First-principles data

[CCSD(T)//ωB97X-D3(BJ)] electron-impact ion-pair formation from gas-phase Ru(C2H4)(CO) producing Ru(C2H4)⁻ and CO⁺ (remark: not checked against measurements; some of this molecule's thresholds have a large triples correction; a ground state's spin is unsure): 0 K thermochemical threshold energy = 15.53 eV